First-principles data

Compound, System, Method, Remark, Result
F/a-Al2O3 at 7.2 F atoms nm⁻², "surface Al atom (bonded to F and 4 O, and to P of the adsorbate; 1.8 Å below the adsorbate-free surface's top heavy atom) beside intact adsorbed PH3, surface coverage 0.90 nm⁻²", HSE06 ΔSCF on r2SCAN+rVV10 geometries, "its lab check passed, but had no case like this; one small patch, and a learned potential made the glass; the surface is metastable, as it has a lower form; its calibration, in a metal, may not carry over", "Al 2p3/2 binding energy (referenced to the vacuum level of the adsorbate-free surface, calibrated to one measured line) 81.71 eV"
adsorbate-free Al (111) facet, "surface Al atom (bonded to 10 Al, and to Mo of the adsorbate; 2.2 Å below the adsorbate-free surface's top heavy atom) beside the adsorbed product of the step MoO2Cl* → MoO2* + Cl* (earlier: MoO2Cl2 dissociates at its bond to Cl), surface coverage 0.91 nm⁻²", r2SCAN ΔSCF on r2SCAN+rVV10 geometries, "its lab check passed, but had no case like this; the product may have lower forms", "Al 2p3/2 BE (vs. E_F, one-point calibration to experiment) 72.52 eV; Al 2p3/2 CLS relative to the substrate component -0.13 eV; Al 2p3/2 BE shift from the substrate line (initial-state part only) -0.19 eV; final-state (screening) contribution to the Al 2p3/2 binding energy shift from the substrate line 0.06 eV"
bare RuAl(110) surface, "surface Al atom (bonded to 6 Ru and 4 Al, and to F and C of the adsorbate; level with the adsorbate-free surface's top heavy atom) beside reacted hexafluorobutadiene (split into 3 × F (on Al and Ru) and C4F3 (on Al and Ru)), surface coverage 1.00 nm⁻²", r2SCAN ΔSCF on r2SCAN+rVV10 geometries, "its lab check passed, but had no case like this; its calibration, in a metal, may not carry over; other products may be lower", "Al 2p3/2 BE (vs. E_F, one-point calibration to experiment) 72.82 eV"
"AlN(0001), with NH2 on three in four of the top Al atoms and NH3 on the rest", "Al atom (bonded to O and 2 C, and to N of the surface) of intact adsorbed AlMe2(OiPr), coverage 1.00 per nm²", HSE06 ΔSCF on r2SCAN+rVV10 geometries, "its lab check passed, but had no case like this; the slab has an unscreened polarization field; the slab's own field lowers the top's lines by roughly 0.55 eV against the substrate's; its calibration, in a metal, may not carry over", "Al 2p3/2 binding energy (referenced to the vacuum level of the adsorbate-free surface, calibrated to one measured line) 76.65 eV"